DFT results

Task: estimate the r2SCAN meta-GGA result for Sr5Ag4Zn in P4/mmm.
Answer: plasma frequency 4.73 eV, √⟨v_F²⟩ 5.69 ×10⁵ m/s, product of resistivity and mean free path 14.2 ×10⁻¹⁶ Ω m², lowest Drude plasma frequency 4.59 eV, ħω_p (max) 4.79 eV and ρ_0λ along the best axis 13.0 ×10⁻¹⁶ Ω m²

Task: estimate the r2SCAN meta-GGA result for Ca5ScAg6 in Cmmm.
Answer: plasma frequency 4.76 eV, √⟨v_F²⟩ 5.30 ×10⁵ m/s, product of resistivity and mean free path 12.4 ×10⁻¹⁶ Ω m², lowest Drude plasma frequency 4.30 eV, ħω_p (max) 5.11 eV and ρ_0λ along the best axis 10.9 ×10⁻¹⁶ Ω m²

Q: What does r2SCAN meta-GGA give for GaNi₄Zn in C2/m?
A: The plasma frequency is 5.22 eV, the √⟨v_F²⟩ is 4.32 ×10⁵ m/s, the product of resistivity and mean free path is 8.13 ×10⁻¹⁶ Ω m², the lowest Drude plasma frequency is 4.90 eV, the ħω_p (max) is 5.39 eV and the ρ_0λ along the best axis is 7.23 ×10⁻¹⁶ Ω m².

Q: What does r²SCAN+rVV10 give for CaInSb in Cmcm?
A: The plasma frequency is 1.08 eV, the √⟨v_F²⟩ is 4.98 ×10⁵ m/s, the product of resistivity and mean free path is 229 ×10⁻¹⁶ Ω m², the lowest Drude plasma frequency is 0.68 eV, the ħω_p (max) is 1.55 eV and the ρ_0λ along the best axis is 122 ×10⁻¹⁶ Ω m².

Task: estimate the r2SCAN meta-GGA result for PTaTi in Pnma.
Answer: plasma frequency 3.06 eV, √⟨v_F²⟩ 3.41 ×10⁵ m/s, product of resistivity and mean free path 19.3 ×10⁻¹⁶ Ω m², lowest Drude plasma frequency 2.71 eV, ħω_p (max) 3.24 eV and ρ_0λ along the best axis 17.1 ×10⁻¹⁶ Ω m²

Q: What does r2SCAN meta-GGA give for Nb₆PdPt in Pm-3?
A: The plasma frequency is 2.79 eV, the √⟨v_F²⟩ is 2.33 ×10⁵ m/s and the product of resistivity and mean free path is 16.3 ×10⁻¹⁶ Ω m².

Q: What does r2SCAN meta-GGA give for BLa₂Rh₆ in Fm-3m?
A: The plasma frequency is 5.37 eV, the √⟨v_F²⟩ is 4.76 ×10⁵ m/s and the product of resistivity and mean free path is 8.65 ×10⁻¹⁶ Ω m².

Task: estimate the r2SCAN meta-GGA result for Ag₄Al₃Mg in C2/m.
Answer: plasma frequency 5.75 eV, √⟨v_F²⟩ 11.3 ×10⁵ m/s, product of resistivity and mean free path 17.4 ×10⁻¹⁶ Ω m², lowest Drude plasma frequency 4.66 eV, ħω_p (max) 6.46 eV and ρ_0λ along the best axis 14.3 ×10⁻¹⁶ Ω m²

Q: What does r2SCAN meta-GGA give for AlGa₂Ti₅ in I4/mmm?
A: The plasma frequency is 3.09 eV, the √⟨v_F²⟩ is 2.30 ×10⁵ m/s, the product of resistivity and mean free path is 13.0 ×10⁻¹⁶ Ω m², the lowest Drude plasma frequency is 2.07 eV, the ħω_p (max) is 3.50 eV and the ρ_0λ along the best axis is 10.5 ×10⁻¹⁶ Ω m².

Task: estimate the r2SCAN meta-GGA result for Cu₃Ga₄RhSr₂ in P-4m2.
Answer: plasma frequency 4.95 eV, √⟨v_F²⟩ 6.01 ×10⁵ m/s, product of resistivity and mean free path 12.9 ×10⁻¹⁶ Ω m², lowest Drude plasma frequency 3.49 eV, ħω_p (max) 5.54 eV and ρ_0λ along the best axis 10.2 ×10⁻¹⁶ Ω m²

Task: estimate the r2SCAN meta-GGA result for Al₂Ga₂Mg in C2/c.
Answer: plasma frequency 7.86 eV, √⟨v_F²⟩ 11.2 ×10⁵ m/s, product of resistivity and mean free path 9.32 ×10⁻¹⁶ Ω m², lowest Drude plasma frequency 7.21 eV, ħω_p (max) 8.41 eV and ρ_0λ along the best axis 8.25 ×10⁻¹⁶ Ω m²

Task: estimate the r2SCAN meta-GGA result for Ni₄Pt in I4/m.
Answer: plasma frequency 6.04 eV, √⟨v_F²⟩ 3.84 ×10⁵ m/s, product of resistivity and mean free path 6.55 ×10⁻¹⁶ Ω m², lowest Drude plasma frequency 5.90 eV, ħω_p (max) 6.11 eV and ρ_0λ along the best axis 6.48 ×10⁻¹⁶ Ω m²